r²SCAN gives a lithium atom occupying an indium lattice site in damiaoite (In2Pt) (site fraction 1/16) a lattice constant a of 6.389 Å, a mean distance from the doped site to its 4 nearest neighbours of 2.813 Å and a change in volume per atom of -0.692 %.
BEEF-vdW predicts that Ba2Ag2Cu2SeS3 (space group Cm) (remark: doubtful) has an electron effective mass of 0.77 electron masses.
GGA-PBEsol predicts that Hf6PdRhCo2Cu2Al6 (space group P-6) has an energy of mixing from Hf3RhCoCuAl3 and Hf3PdCoCuAl3 in the P-6 structure of -0.090 meV/atom.
GGA-PBEsol predicts that a tin atom occupying an antimony lattice site in orthorhombic magnesium copper antimonide (MgCuSb) (space group Pnma, No. 62) (site fraction 1/16) has a density of states within about 0.4 eV of the Fermi level of 0.163 states/eV per atom.
v2-sregTM gives a neutral carbon-site vacancy (site 3 of 3) in orthorhombic tantalum tungsten carbide (Ta2W3C5) (space group Amm2, No. 38) (periodic cell with 30 atoms) a density of states within about 0.4 eV of the Fermi level of 0.439 states/eV per atom.
HISS gives the (1 1 0) facet of tetragonal Sc-Zr-Pd compound Sc2ZrPd (space group P4/mmm, No. 123) (7.0-Å-thick slab) a calculated band gap of 0.00 eV.
rMGGAC predicts that an ultrathin sheet of brucite-type CoH2O2 (2-layer-thick film) (remark: doubtful: the run may have ended in a false, metastable or unconverged electronic or spin state) has a density of states within about 0.2 eV of the Fermi level of 0.971 states/eV per atom.
GGA-PBEsol gives cubic Nb-Rh-Cu compound NbRhCu4 (space group F-43m, No. 216) a density of states within about 0.4 eV of the Fermi level of 0.412 states/eV per atom.
GGA-PBEsol predicts that a niobium atom occupying a titanium lattice site in hexagonal Ti-Ir-In compound Ti3Ir2In3 (space group P-62m, No. 189) (site fraction 1/9) has a density of states within about 0.4 eV of the Fermi level of 0.549 states/eV per atom.
SevenNet-0 (machine-learned potential) gives SrLaPd2As2 (space group Imm2) a transverse speed of sound in a polycrystal of 1.841 km/s and an elastic Debye temperature of 215.8 K.
HSE gives a lanthanum atom occupying a vanadium lattice site in B2 RuV (site fraction 1/16) a density of states within about 0.4 eV of the Fermi level of 0.698 states/eV per atom.
r2SCAN+SOC gives the (100) surface of PtTe5 (space group P2/m) (5.1 Å film) a work function of 4.93 eV.
r²SCAN predicts that Ga2In3BAsSb5 (space group Pmm2) has a mean distance from In to its 4 nearest neighbours of 2.768 Å.
mTASK gives Mn3AuN (space group Pm-3m) (remark: not the ground state) a density of states within about 0.4 eV of the Fermi level of 0.241 states/eV per atom, a spin polarisation near the Fermi level of -15.67 % and a largest spin moment on one atom of 3.937 μB.
GGA-PBEsol gives the (11-20) facet of rhombohedral BaISbSr (space group R3m, No. 160) (7.3-Å-thick slab) an electron affinity of 2.70 eV.
HSE predicts that a cadmium atom occupying a mercury lattice site (site 4 of 4) in rhombohedral Hg4STe3 (space group R3m, No. 160) (site fraction 1/16) has a calculated gap between filled and empty levels of 0.000 eV.
r²SCAN gives Ga substituting for Fe in LiLa2FeO6 (space group R-3) (1 in 4) (remark: not the ground state) a substitution energy of 2.51 eV.
GGA-PBEsol predicts that the (1 0 0) facet of tetragonal Ba-Mg-Au-Zn compound BaMgAu2Zn (space group I-4m2, No. 119) (6.5-Å-thick slab) has a work function of 3.37 eV.
DFT-LDA gives monoclinic Zr-Cu-Al compound ZrCu5Al7 (space group C2, No. 5) a density of states within about 0.4 eV of the Fermi level of 0.258 states/eV per atom.
GGA-PBEsol predicts that orthorhombic Cl2CuLi4N (space group Immm, No. 71) has a volume of 15.3 Å³ per atom.
r²SCAN predicts that the (10-10) facet of trigonal sodium thorium fluoride (Na2ThF6) (space group P321, No. 150) (20.7-Å-thick slab) has an ionization energy of 8.30 eV.
MS-B86bl gives the (100) surface of CsRbTlSb (space group Imm2) (4.6 Å film) an ionization energy of 1.78 eV.
r2SCAN+SOC predicts that a neutral tungsten-on-vanadium antisite defect in tetragonal vanadium tungsten molybdenum silicide (VW2MoSi8) (space group P4/mmm, No. 123) (periodic cell with 48 atoms) has a density of states within about 0.4 eV of the Fermi level of 0.199 states/eV per atom.
MACE-MPA-0 (machine-learned potential) predicts that the (001) surface of Mn2Pt6Ni (space group Fmmm) (17.4 Å film) (remark: not the ground state) has a surface energy of 1.94 J/m².
r²SCAN predicts that a neutral niobium-site vacancy in cubic niobium silicide (NbSi) (space group P2_13, No. 198) (periodic cell with 32 atoms) has a density of states within about 0.4 eV of the Fermi level of 0.516 states/eV per atom.
r²SCAN gives a neutral oxygen interstitial in monoclinic In8P5Sb3 (space group Pm, No. 6) (pure-element reservoirs, 32-atom supercell) a formation energy of -1.81 eV.
DFT-LDA gives an ultrathin sheet of monoclinic Pt2SSe3 (space group Cm, No. 8) (2-layer-thick film) a calculated band gap of 0.45 eV.
AM05 gives monoclinic scandium silver fluoride (ScAgF4) (space group P2_1/c, No. 14) a hole mass (harmonic mean over directions) of 2.788 m_e.
PET-OMAD-S (machine-learned potential) predicts that the (11-20) facet of rhombohedral lead cadmium tin selenide (Pb2CdSnSe4) (space group R3m, No. 160) (4.2-Å-thick slab) has a surface energy of 0.21 J/m².
r²SCAN predicts that a neutral tin-on-zinc antisite defect (4-fold site) in tetragonal Ba-Ag-Zn-Sn compound Ba2AgZn3Sn4 (space group P-4m2, No. 115) (periodic cell with 30 atoms) has a density of states within about 0.4 eV of the Fermi level of 0.302 states/eV per atom.
PET-OMAD-S (machine-learned potential) gives Zr6InC (space group R-3) (remark: without LO-TO splitting) a highest zone-center phonon of 591 cm⁻¹.
r²SCAN gives the neutral silicon self-interstitial in hexagonal magnesium silicide (Mg2Si) (space group P-62m, No. 189) (periodic cell with 54 atoms) a density of states within about 0.4 eV of the Fermi level of 0.129 states/eV per atom.